[SOGGA11] Tl3TaTe4 (space group I-43m): formation energy = -0.4 eV atom⁻¹
[r2SCAN+SOC] tetragonal YGa2AlAs4 (space group I-42m, #121): formation energy = -0.6 eV atom⁻¹
[SevenNet-l3i5 (machine-learned potential)] TaW2C2 (space group Immm): formation energy = -0.2 eV atom⁻¹
[r2SCAN+D3(BJ)] monoclinic Cd3Zn3Se2Te4 (space group Cm, #8): formation energy = -0.6 eV atom⁻¹
[SCAN] tetragonal Ru2CuNi (space group P4mm, #99): formation energy = 0.2 eV atom⁻¹
[r2SCAN] rhombohedral CaCdZn2Te4 (space group R3m, #160): formation energy = -0.8 eV atom⁻¹
[HSE06] monoclinic InGa3P2As2 (space group Cm, #8): formation energy = -0.4 eV atom⁻¹
[TPSS] tetragonal BaTiN2 (space group P4/nmm, #129): formation energy = -1.3 eV atom⁻¹
[LDA] hexagonal BeZn2SeTe2 (space group P63mc, #186): formation energy = -0.5 eV atom⁻¹
[SevenNet-0 (machine-learned potential)] Zr2TiMoN4 (space group I4/mmm): formation energy = -1.3 eV atom⁻¹
[RPA@r2SCAN] rhombohedral Ge3C (space group R-3m, #166) (remark: doubtful: it includes the strain energy of another functional's geometry): formation energy = 0.5 eV atom⁻¹
[HSE06] tetragonal Sb4AlP4As (space group I-4m2, #119): formation energy = 0.3 eV atom⁻¹